Calculated properties

Experiment gives PuBr3 (Cmcm) a formation enthalpy of -792.6 kJ/mol (298 K). SevenNet-0 (machine-learned potential) predicts that PuBr3 (Cmcm) (remark: doubtful: it includes the strain energy of another functional's geometry) has an E_form of -1.7 eV atom⁻¹. HISS predicts that the (10-10) La3CSb surface (P63/mmc, no. 194) (6.0 Å film) (remark: doubtful: it includes the strain energy of another functional's geometry) has a surface energy γ of 0.5 J/m². HSE06 hybrid DFT gives Ba2CaFeSe6 (C2/m, no. 12) a largest atomic spin magnetic moment of 3.484 μB. r2SCAN meta-GGA gives a neutral interstitial H atom in NiMoF6 (R-3, no. 148) (32-atom cell) a computed width of the largest electronic gap close to E_F of 0.895 eV and a computed HOMO-LUMO gap of 0.000 eV. HSE06 hybrid DFT gives the (001) InAl8 surface (I4/mmm, no. 139) (8.0 Å film) an E_vac − E_F of 4.3 eV. rVV10 gives a sheet of PdSnSe4 (C2/m) (1 layer) a cleavage energy of 0.5 J/m². SOGGA gives the (110) VCr3 surface (Cmcm, no. 63) (9.3 Å film) (remark: doubtful: it includes the strain energy of another functional's geometry) a surface energy γ of 3.8 J/m². DFT (PBEsol) predicts that a neutral Ta vacancy (site 4 of 5) in Hf2Ta5MoC6 (P1, no. 1) (28-atom cell, from the pure elements) has an energy of formation of 5.5 eV. HSE12 gives InGa4As4Sb (Imm2, no. 44) a computed band gap of 0.9 eV. PET-OMAD-S (machine-learned potential) predicts that the (110) surface of TiAuAl (F-43m) (12.8 Å film) has a surface energy γ of 1.9 J/m². DFT-LDA predicts that Sc4P3Te (P63/mmc) has an electronic DOS in a window of about ±0.4 eV centered on the Fermi energy of 0.271 states/eV per atom. DFT-LDA gives a neutral Se vacancy (next to 6 Ca) in Ca4LaSe5 (I4/mmm, no. 139) (30-atom cell) an electronic DOS in a window of about ±0.4 eV centered on the Fermi energy of 0.227 states/eV per atom. MS-B86bl predicts that the (100) surface of PdPtGe (P4/nmm) (7.7 Å film) (remark: doubtful: it includes the strain energy of another functional's geometry) has a surface energy γ of 1.3 J/m². In the lab, AgCl (Fm-3m) shows an ionisation energy of 7.55 eV (UPS). HSE06 hybrid DFT gives the (11-20) silver(I) chloride surface (R3m, no. 160) (10.4 Å film) an IP of 7.3 eV. vdW-DF2 gives Zr5NbB3C2 (C2/m, no. 12) an electronic DOS in a window of about ±0.4 eV centered on the Fermi energy of 0.401 states/eV per atom. DFT (PBEsol) gives a Co substitutional on Si (site 2 of 2) in dipalladium silicide (P31m, no. 157) (1 in 9) an a-axis lattice constant of 6.544 Å, a cell length c of 3.367 Å, an average distance from the impurity site to the 9 nearest atoms of 2.596 Å and a volume change per atom of 0.025 %.